Simulation summary

According to r2SCAN+DMFT at 600 K with a fixed double counting, paramagnetic, with an assumed rate for phonons, V6O13 in C2/m (double counting: fixed, bands: r2scan, kelvin: 600) has a DMFT resistivity in the paramagnetic state at 600 K of 571 μΩ cm.